{"formula": "Li2Cs2SSe", "sg": "P4mm, no. 99", "xc": "PET-MAD-S 1.6 (machine-learned potential)", "K0 [GPa]": 22}